Computed values

TaNiTe5 (Cmcm), holes by HSE06 + SOC -> Seebeck coefficient at 600 K (doping 1e+18 per cm³) -2 μV/K, Seebeck coefficient at 600 K (doping 1e+19 per cm³) -2 μV/K, Seebeck coefficient at 600 K (doping 1e+20 per cm³) -2 μV/K, Seebeck coefficient at 600 K (doping 1e+21 per cm³) -4 μV/K
RhSnS (P2<sub>1</sub>/c, monoclinic), p-type carriers by r²SCAN + SOC (remark: The undoped crystal's own electrons and holes change the coefficient by 10 μV/K or more up to 10¹⁸ per cm³ at 300 K, up to 10¹⁹ at 600 K and up to 10²⁰ at 900 K, and the second set's often at heavier doping and lower temperature too. Those values hang on the gap, and on giving electrons and holes the same relaxation time. r2SCAN usually makes a gap too narrow. HSE06 gives these bands a gap of 0.53 eV) -> Seebeck coefficient at 600 K (doping 1e+18 per cm³) 200 μV/K, Seebeck coefficient at 600 K (doping 1e+19 per cm³) 244 μV/K, Seebeck coefficient at 600 K (doping 1e+20 per cm³) 225 μV/K, Seebeck coefficient at 600 K (doping 1e+21 per cm³) 77 μV/K
ordered ZnTe<sub>0.5</sub>S<sub>0.5</sub> (Cm, monoclinic), conduction-band electrons by HSE06 + SOC -> Seebeck coefficient at 600 K (doping 1e+18 per cm³) -355 μV/K, Seebeck coefficient at 600 K (doping 1e+19 per cm³) -171 μV/K, Seebeck coefficient at 600 K (doping 1e+20 per cm³) -60 μV/K
Ag2CdGeTeSe3 (Cm), holes by r²SCAN + SOC (remark: The undoped crystal's own electrons and holes change the coefficient by 10 μV/K or more up to 10¹⁸ per cm³ at 300 K, up to 10¹⁹ at 600 K and up to 10²⁰ at 900 K, and the second set's often at heavier doping and lower temperature too. Those values, of which some even have their sign reversed, hang on the gap, and on giving electrons and holes the same relaxation time. r2SCAN usually makes a gap too narrow. HSE06 gives these bands a gap of 0.65 eV) -> Seebeck coefficient at 600 K (doping 1e+18 per cm³) -70 μV/K, Seebeck coefficient at 600 K (doping 1e+19 per cm³) 259 μV/K, Seebeck coefficient at 600 K (doping 1e+20 per cm³) 240 μV/K, Seebeck coefficient at 600 K (doping 1e+21 per cm³) 100 μV/K